Simulation summary

| Formula | Symmetry | System | Method | Ionization potential (IP) [eV] |
|---|---|---|---|---|
| beta-Ga2O3 | C2/m | (100) surface plane, terminated by O over GaO, from the bulk band edges | r2SCAN | 7.29 |